Computed values

Crystal  System  Functional  Remark  Cation ⟨q_Bader⟩ in cation layer 13 [e]  Cation ⟨q_Bader⟩ in cation layer 14 [e]  Cation ⟨q_Bader⟩ in cation layer 15 [e]  Cation ⟨q_Bader⟩ in cation layer 16 [e]
tetragonal P4mm BaTiO3(001) ferroelectric capacitor with Al(001) electrodes under short-circuit boundary conditions  16 cation planes thick, ending in TiO2 below and BaO above, fcc Al strained to fit the film, started as one domain, polarized toward the top interface, polarity named as it started, planes counted from the interface that the polarization points away from  r2SCAN+rVV10  not checked against measurements; the film split into two opposed domains, so its polarization and field are only means; an electrode reconstructed  2.25  1.56  2.22  1.48